{"compound": "Nb5Te4", "space_group": "I4/m", "system": "uniaxial [001] strain of +3%, laterally clamped", "method": "PET-OMat-S (machine-learned potential)", "energy relative to the unstrained cell [meV/atom]": 3.613, "uniaxial stress, positive in tension [GPa]": 1.639}
{"compound": "CdGa4Sb4Se", "space_group": "R3m", "system": "-0.8% (0001) biaxial strain", "method": "DFT-r2SCAN", "energy relative to the unstrained cell [meV/atom]": 1.522, "mean in-plane stress, positive in tension [GPa]": -0.966}
{"compound": "SiGe3", "space_group": "P3m1", "system": "+3% (0001) biaxial strain", "method": "DFT-PBEsol", "energy relative to the unstrained cell [meV/atom]": 19.73, "mean in-plane stress, positive in tension [GPa]": 4.610}
{"compound": "HfZr3NbN5", "space_group": "Imm2", "system": "+4.5% shear strain between [001] and [010]", "method": "PET-OMat-S (machine-learned potential)", "energy relative to the unstrained cell [meV/atom]": 6.194, "shear stress [GPa]": 3.878}
{"compound": "Ti2W5", "space_group": "Fmmm", "system": "-2.25% biaxial (001) strain at constant perpendicular cell length", "method": "EAM (force field)", "energy relative to the unstrained cell [meV/atom]": 30.40, "mean in-plane stress, positive in tension [GPa]": -14.01}
{"compound": "Pb6CdSnSe8", "space_group": "P2/m", "system": "-1.5% uniaxial strain along [100], other dimensions held", "method": "BEEF-vdW", "energy relative to the unstrained cell [meV/atom]": 1.674, "uniaxial stress, positive in tension [GPa]": -1.149}
{"compound": "L12 TiPd3", "system": "-2.4% (111) biaxial strain", "method": "DFT-HSE06", "energy relative to the unstrained cell [meV/atom]": 22.84, "mean in-plane stress, positive in tension [GPa]": -10.97}
{"compound": "Ba2Cu4Sn3Bi", "space_group": "P-4m2", "system": "+2% biaxial strain in the (100) plane, other dimensions held", "method": "PET-MAD-S 1.6 (machine-learned potential)", "energy relative to the unstrained cell [meV/atom]": 7.177, "mean in-plane stress, positive in tension [GPa]": 2.299}
{"compound": "ZrTiTe4", "space_group": "P2/m", "system": "-1.2% (100) biaxial strain", "method": "rev-vdW-DF2", "energy relative to the unstrained cell [meV/atom]": 2.303, "mean in-plane stress, positive in tension [GPa]": -1.056}
{"compound": "NaAu3ZrTe4", "space_group": "P-42m", "system": "-2.4% (100) biaxial strain", "method": "PET-MAD-S 1.6 (machine-learned potential)", "energy relative to the unstrained cell [meV/atom]": 6.349, "mean in-plane stress, positive in tension [GPa]": -1.386}
{"compound": "2H delafossite CuGaO2", "system": "+2% uniaxial strain parallel to [0001]", "method": "MACE-MPA-0 (machine-learned potential)", "energy relative to the unstrained cell [meV/atom]": 4.782, "uniaxial stress, positive in tension [GPa]": 6.669}
{"compound": "RhNiZnGa", "space_group": "F-43m", "system": "+2.4% biaxial strain in the (110) plane", "method": "MACE-MPA-0 (machine-learned potential)", "energy relative to the unstrained cell [meV/atom]": 10.95, "mean in-plane stress, positive in tension [GPa]": 5.234}
{"compound": "AgCu", "space_group": "P4/mmm", "system": "-2% uniaxial strain along [100]", "method": "BEEF-vdW", "energy relative to the unstrained cell [meV/atom]": 1.272, "uniaxial stress, positive in tension [GPa]": -1.433}
{"compound": "Ge3Sn3Si2", "space_group": "Cm", "system": "+0.5% biaxial strain in the (001) plane", "method": "GFN1-xTB (tight binding)", "energy relative to the unstrained cell [meV/atom]": 0.343, "mean in-plane stress, positive in tension [GPa]": 0.417}
{"compound": "B1 CdTe", "system": "+0.75% (111) biaxial strain", "method": "PET-MAD-S 1.6 (machine-learned potential)", "energy relative to the unstrained cell [meV/atom]": 0.886, "mean in-plane stress, positive in tension [GPa]": 0.660}
{"compound": "Hg5SSeTe3", "space_group": "R3m", "system": "-1.6% (0001) biaxial strain", "method": "SOGGA", "energy relative to the unstrained cell [meV/atom]": 3.964, "mean in-plane stress, positive in tension [GPa]": -1.265}